Computed values

compound & symmetry & case & functional & mean outward shift of the defect site's first shell of neighbours [Å] & largest shift of a host atom [Å] \\
\hline
tetragonal Y8Ge5Te & I-4, No. 82 & neutral Y-on-Ge antisite (site 1 of 2), 28 atoms/cell & r²SCAN & 0.168 & 0.232 \\
Zr4InC2S & P-6m2 & neutral Zr vacancy (site 1 of 2), 32-atom cell & r²SCAN & 0.127 & 0.127 \\